{"formula": "gas-phase abstraction Pt(acac)2 + OH → Pt(CH3C(O)CHC(CH2)O)(acac) + H2O", "case": "acac: acetylacetonate", "xc": "transition-state theory with Eckart tunneling on PW6B95-D3(BJ)//ωB97X-D3(BJ)", "remark": "not checked against measurements", "log10 of the high-pressure-limit rate constant (cm³ molecule⁻¹ s⁻¹) at 100 °C": -11.1, "log10 of the high-pressure-limit rate constant (cm³ molecule⁻¹ s⁻¹) at 200 °C": -11.4, "log10 of the high-pressure-limit rate constant (cm³ molecule⁻¹ s⁻¹) at 300 °C": -11.6, "log10 of the high-pressure-limit rate constant (cm³ molecule⁻¹ s⁻¹) at 400 °C": -11.6}
{"formula": "Co", "sg": "P63/mmc, No. 194", "case": "substitutional Sc solute on the Co site at the core of a basal-slip ⟨a⟩ edge dislocation, 1/3⟨11-20⟩(0001) slip system, line direction ξ = ⟨1-100⟩, 1 defect per 8.7 Å of line length", "xc": "RPBE", "remark": "the same calculation in r2SCAN missed its lab check in other metals", "defect–dislocation binding energy, positive for attraction [eV]": 0.80}
{"formula": "amorphous Ga2O3 (a-Ga2O3)", "case": "Ga atom (with a share of the trapped electrons; neighbours O at 1.86, 1.92 and 1.96 Å; nearest metal Ga at 2.49 Å; 1.59 Å from the defect) at an O vacancy (charge 0; the missing O was bonded to 3 Ga; nearest metals Ga at 1.6 Å, Ga at 1.6 Å, Ga at 1.9 Å, Ga at 3.4 Å and Ga at 3.5 Å)", "xc": "HSE06 ΔSCF on r2SCAN geometries", "remark": "not checked against measurements; a learned potential made the glass", "ΔE_B(Ga 2p) with respect to the pristine-film Ga average [eV]": 0.02}
{"formula": "HfO2(-111) (monoclinic, hydroxylated, 2.3 terminal OH nm⁻² + 2.3 bridging OH nm⁻²)", "case": "surface O atom (bonded to 2 Hf, and to C of the adsorbate; 0.8 Å below the adsorbate-free surface's top heavy atom) beside intact adsorbed CF3COOH, at a coverage of 0.76/nm²", "xc": "r2SCAN+rVV10", "remark": "at best metastable, as a reacted form is lower; a bond of the surface opens", "O-Hf bond length (min) [Å]": 2.16, "longest O-Hf bond distance [Å]": 2.19, "O–C bond length to the adsorbate [Å]": 1.42}
{"formula": "gas-phase reaction HfCpCl3 + Si(OOH)(OSiH3)3 → Hf(OOSi(OSiH3)3)Cl3 + CpH", "case": "second reactant: a molecular model of a hydroperoxide; surface modeled: silica", "xc": "ωB97X-D3(BJ)", "remark": "the new group bends back onto the metal, which a surface may not allow", "reaction entropy ΔS_r (298 K, 1 bar) [J/(mol K)]": -52.0, "change in zero-point energy on reaction [kJ mol⁻¹]": -3.1}
{"formula": "amorphous Si3N4 with 4.3 NH2 and 4.3 NH per nm²", "case": "RuO4 adsorbed on a full inhibitor layer of acetylacetone (enol) (bound by Hacac + NH2* → C5H7O2* + NH3; 3.4 per nm²), less one molecule per cell,, 1.16 nm² cell", "xc": "transition-state theory on HSE06-D3(BJ)//r2SCAN+rVV10", "remark": "not checked against measurements; one patch of a glass that a learned potential made; the slab has a lower form; with estimated vibrations", "k_B T² d ln k_des/dT for molecular desorption at 250 °C [eV]": 0.38, "log10(k_des/s⁻¹) for molecular desorption at 150 °C": 10.9, "log10(k_des/s⁻¹) for molecular desorption at 250 °C": 11.8, "log10(k_des/s⁻¹) for molecular desorption at 350 °C": 12.3}
{"formula": "LuNi2Ge2", "sg": "I4/mmm, No. 139", "xc": "r2SCAN + Boltzmann transport", "remark": "this method missed its lab check", "electron-phonon resistivity at 673 K along [100] [μΩ cm]": 67.5, "phonon-limited electrical resistivity along c at 673 K [μΩ cm]": 34.5, "direction-averaged phonon-limited resistivity at 673 K [μΩ cm]": 51.2}
{"formula": "reaction Mo(N(CH3)2)(NH)* + H* → Mo(NH)* + HN(CH3)2* on Mo/N-terminated β-Mo2N(001)", "xc": "harmonic transition-state theory on optB88-vdW//rev-vdW-DF2", "remark": "the same calculation in rev-vdW-DF2 missed its lab check on barriers; the saddle is only one stage's, and another may be higher; a much lower path may exist; DFT didn't follow the whole path", "log10 of the forward reaction rate per site in s⁻¹ at unit coverages and 200 °C": -8.9, "log10 of the forward reaction rate per site in s⁻¹ at unit coverages and 300 °C": -5.0, "log10 of the forward reaction rate per site in s⁻¹ at unit coverages and 400 °C": -2.3}
{"formula": "missing oxygen atom in a low-density amorphous InGaZnO4 network of 5.24 g/cm³", "xc": "HSE06 hybrid DFT", "remark": "a learned potential made the glass; not checked against measurements", "standard deviation over sites of the lowest single-hop vacancy migration barrier, charge +2 [eV]": 0.30}
{"formula": "the gas-phase dissociation B(OiPr) → B + OiPr", "xc": "r2SCAN-D4//ωB97X-D3(BJ)", "remark": "not checked against measurements", "bond dissociation energy at 0 K [eV]": 6.14}
{"formula": "otherwise clean GaSb(110) surface", "case": "reaction H* → H(g) (desorption of a radical) at a surface Ga atom, one Sb neighbor left uncapped, A_cell = 1.58 nm²", "xc": "r2SCAN+rVV10", "length of the Ga-H bond before it breaks [Å]": 1.56}
{"formula": "CH3CHCH2 adsorbate on the N/Ti-terminated TiN(100) facet", "xc": "detailed balance with unit sticking on rev-vdW-DF2", "remark": "this method missed its lab check on binding energies", "common logarithm of the desorption rate coefficient k_des in s⁻¹ at 200 °C": 11.4, "common logarithm of the desorption rate coefficient k_des in s⁻¹ at 300 °C": 12.2, "common logarithm of the desorption rate coefficient k_des in s⁻¹ at 400 °C": 12.7}
{"formula": "H/Si(001)-(2×1) (fully covered apart from the reacting sites)", "case": "band of the symmetric Si-H stretch of SiH3 bonded to Si (one mode per cell) at the reacting site after the step Si2H6(g) → Si2H5* + H* (at the two atoms of one dimer (bare Si and bare Ge)), computational cell 2.4 nm² in area", "xc": "r2SCAN+rVV10", "remark": "not checked against measurements; this method's intensities are noisy on Si and Ge, and weak ones by twofold or more; the product may have lower forms", "surface-normal component of the infrared intensity per cell [km/mol]": 0.2}
{"formula": "TaI2* + H* → TaI* + HI* on the N-terminated ε-TaN(10-11) surface", "xc": "harmonic transition-state theory on RPBE//rev-vdW-DF2", "remark": "no saddle, and the path may rise further", "log10 of the forward reaction rate per site in s⁻¹ at unit coverages and 200 °C": -13.2, "log10 of the forward reaction rate per site in s⁻¹ at unit coverages and 300 °C": -8.5, "log10 of the forward reaction rate per site in s⁻¹ at unit coverages and 400 °C": -5.2, "log10 of the site-normalized backward rate constant in s⁻¹ at unit coverages, 300 °C": 7.9}
{"formula": "initially bare bixbyite In2O3(111), after replacing 3.4 O per nm² by 2 F each", "case": "1.78 nm² cell", "xc": "r2SCAN+rVV10", "remark": "a rebuilt layer, which a real surface needn't reach; from a provisional projection", "⟨ICOHP⟩ of intact In–O back bonds, before modification, surface In sites taking up 1 added F [eV]": -3.49, "bond-averaged ICOHP for intact back bonds from surface In with 1 added F to neighboring O, after modification [eV]": -3.65}
{"formula": "cleavage of adsorbed AlH(hfac) into surface-bound AlH and hexafluoroacetylacetonate fragments on Ru(0001)", "case": "hfac: hexafluoroacetylacetonate", "xc": "rev-vdW-DF2", "remark": "this method missed its lab check", "reaction barrier measured from the adsorbed reactant [eV]": 1.24}
{"formula": "the reaction AlHCl2* → AlCl2* + H* on Al-terminated θ-CuAl2(001)", "xc": "harmonic transition-state theory on r2SCAN+rVV10//rev-vdW-DF2", "remark": "the same calculation in rev-vdW-DF2 missed its lab check on barriers", "log10 of the forward rate constant in s⁻¹ at 200 °C": 8.2, "log10 of the forward rate constant in s⁻¹ at 300 °C": 9.1, "log10 of the forward rate constant in s⁻¹ at 400 °C": 9.7, "log10 of the site-normalized backward rate constant in s⁻¹ at unit coverages, 300 °C": 11.3, "log₁₀ of the surface reaction probability per collision from the gas phase at 300 °C": 0.0}
{"formula": "α-cristobalite SiO2(101) with 4.9 Q3 silanols (single Si-OH) per nm²", "case": "reaction O-SiMe3* + SiH2Cl2 → O-SiH2Cl* + SiMe3Cl (inhibitor's displacement; following O-H* + SiMe3(NMe2) → O-SiMe3* + HNMe2; the grafted Si is bonded to one O of the surface), slab model with a 1.63 nm² lateral cell", "xc": "HSE06-D3(BJ)//r2SCAN+rVV10", "remark": "not checked against measurements; other bonds change too", "reaction energy from separated reactants to separated products [eV]": 0.10, "E(adsorbed products) − E(separated reactants), before desorption [eV]": -0.35, "desorption energy of the volatile product [eV]": 0.45}
{"formula": "reaction H2O + Zn(OH)(OSn(OH)3)(H2O)2 → Sn(OH)4 + Zn(OH)2(H2O)2 in water", "case": "pure water as a continuum only, non-dissociated solutes at 1 mol/L", "xc": "r2SCAN-D4/SMD//B3LYP-D4", "remark": "checked against only a few measurements", "G(products) − G(reactants) at 25 °C [kJ mol⁻¹]": 3.6}
{"formula": "gas-phase reaction NiCl2(CO) → NiCl2 + CO", "xc": "ωB97M(2)//PBE0-D3(BJ)", "remark": "this method missed its lab check; a ground state's spin is unsure", "bond dissociation enthalpy at 298 K [kJ mol⁻¹]": 62.1}
{"formula": "Mg/Ta co-substituted wurtzite AlN with cation-site fractions of 16.7% Mg and 8.33% Ta", "case": "(0001)-oriented film at 0% biaxial strain, single Al36Mg8Ta4N48 special quasirandom structure", "xc": "r2SCAN+rVV10", "remark": "this method missed its lab check", "squared thickness-mode coupling factor k_t² [%]": 11.2}
{"formula": "SiGe (space group F-43m) doped with 7.3×10²⁰ cm⁻³ Bi occupying 3.12% of the Si sublattice", "case": "ordered alloy, periodic dopants in charge state q = 0, undoped lattice parameters from r2SCAN, w/o SOC", "xc": "HSE06 on r2SCAN geometries", "remark": "this method missed its lab check", "computed doped-minus-undoped band gap difference using the host-like band edges [eV]": -0.074}
{"formula": "AlN", "case": "carbon-on-aluminum substitution (C_{Al}), charge 0, spin 1/2, about Cs symmetry, nucleus: Al with 4 N at 1.87 to 1.94 Å, 2.62 Å from the atom with the most spin, mean of 2 alike", "xc": "r2SCAN on HSE06 geometries", "²⁷Al quadrupolar coupling constant [MHz]": 3.73, "Voronoi atomic spin population ρ [electrons]": 0.026}
{"formula": "hydrogenated amorphous silicon, with 10% H (modelled as H12Si108)", "case": "reaction Si-Si + NH3 → Si-NH2 + H-Si of one molecule with one Si-Si bond, at one 2.49 Å bond picked for a low transition state, with the attacked Si bonded to 4 Si, and the leaving Si to 4 Si at angles of 82°, 111° and 132° to the bond", "xc": "rev-vdW-DF2 on r2SCAN+rVV10 geometries", "remark": "not checked against measurements; a learned potential made the glass; some cells of the glass have a lower form", "energy of the pre-reaction complex relative to the gas-phase molecule and the bare glass [eV]": 0.00}
{"formula": "H/Si0.5Ge0.5(100)-(2×1) with 1 H on every dimer atom", "case": "reaction Si-H* + AlMe3 → Si-AlMe2* + CH4 (ligand exchange on a hydrogen-ended surface), slab model with a 1.22 nm² lateral cell", "xc": "transition-state theory on rev-vdW-DF2//r2SCAN+rVV10", "remark": "not checked against measurements; one random arrangement of the alloy", "common logarithm of the barrier-crossing frequency per free site, in s⁻¹, from the gas at 1 Torr and 100 °C": -6.1, "common logarithm of the barrier-crossing frequency per free site, in s⁻¹, from the gas at 1 Torr and 200 °C": -4.7, "common logarithm of the barrier-crossing frequency per free site, in s⁻¹, from the gas at 1 Torr and 300 °C": -3.8, "common logarithm of the barrier-crossing frequency per free site, in s⁻¹, from the gas at 1 Torr and 400 °C": -3.1, "log10 of the rate constant in s⁻¹ from the adsorbed state at 100 °C": 0.6, "log10 of the rate constant in s⁻¹ from the adsorbed state at 200 °C": 3.1}
{"formula": "aqueous equilibrium [Ce(NH2OH)(H2O)7]³⁺ ⇌ [Ce(NH2O)(H2O)6]²⁺ + H2O + H⁺", "case": "ligand, in any protonation state: hydroxylamine", "xc": "ωB97M-V/SMD//B3LYP-D4 with 12 explicit outer waters", "remark": "this method missed its lab check; the method's mean absolute error on like measurements is 1.6 log units", "−log₁₀ K_a (T = 25 °C)": 7.3, "standard-state reaction Gibbs free energy (25 °C) [kJ mol⁻¹]": 41.7}
{"formula": "added Ru atom in a-Y2Si2O7", "case": "charge state +2, E_F at midgap, averaged over the lowest-energy site of each cell", "xc": "PBEsol on r2SCAN geometries", "remark": "not checked against measurements; a learned potential made the glass", "heat of solution relative to bulk Ru [eV]": 3.84, "E_sol (ref. free Ru atom) [eV]": -3.93}
{"formula": "Si2N2O", "sg": "Cmc21, No. 36", "case": "defect pair of a nitrogen monovacancy and a fluorine-on-oxygen substitution (V_{N}–F_{O}), charge -2, atom: F with 1 Si at 1.71 Å, part of the defect", "xc": "r2SCAN meta-GGA", "F Bader charge q (ground state) [e]": -0.89}
{"formula": "gaseous TiCl(OMe)2", "case": "name: chlorodimethoxotitanium", "xc": "binary-encounter-Bethe (BEB) theory on Hartree-Fock orbitals with an ωB97M-V threshold", "remark": "not checked against measurements; Hartree-Fock's electronic state may differ from DFT's", "electron-impact ionization rate constant (Maxwellian EEDF, T_e = 2 eV) [m³/s]": 7.4e-16, "electron-impact ionization rate constant (Maxwellian EEDF, T_e = 3 eV) [m³/s]": 4.4e-15, "electron-impact ionization rate constant (Maxwellian EEDF, T_e = 5 eV) [m³/s]": 2.4e-14, "electron-impact ionization rate constant (Maxwellian EEDF, T_e = 10 eV) [m³/s]": 1.1e-13}
{"formula": "carbon-doped oxide (SiCOH) with two CH3 for every three Si (amorphous Si27C18O45H54 model)", "case": "one NO molecule, bottleneck geometry for a single cell: centre to nearest atom of the empty glass 1.74 Å, shortest guest–glass separation O···H 2.51 Å", "xc": "transition-state theory on r2SCAN+rVV10", "remark": "not checked against measurements; the glass is a bond-switching model; the search can miss sites where the gas takes an electron or reacts; what the saddle joins is unconfirmed; the top is approximate, as no saddle converged; uncertain by an order of magnitude or more; a real film may be far more permeable", "decadic logarithm of the gas permeability coefficient in mol·m⁻¹·s⁻¹·Pa⁻¹ for that cell at infinite dilution and 25 °C": -13.3, "decadic logarithm of the gas permeability coefficient in mol·m⁻¹·s⁻¹·Pa⁻¹ for that cell at infinite dilution and 200 °C": -13.6, "decadic logarithm of the gas permeability coefficient in mol·m⁻¹·s⁻¹·Pa⁻¹ for that cell at infinite dilution and 400 °C": -13.7}
{"formula": "MgAl2O4 spinel", "sg": "Fd-3m", "case": "Cu on Mg's site", "xc": "r2SCAN with HSE06 band edges", "remark": "such peaks were too low in GaN; this method missed its lab check on levels", "PL peak position for radiative hole capture by the -1 charge state [eV]": 3.13}
{"formula": "Si_3≡Si• defect near the interface of the Al-doped HfO2/SiO2/Si(001) stack", "case": "0.7 Å from the bottom SiO2/Si(001) interface (interface 4), on the Si side", "xc": "r2SCAN meta-GGA", "remark": "one site in one model; one charge is only metastable; the same calculation in HSE06 failed its lab check", "+1/0 trap level above the silicon valence band edge [eV]": -0.15}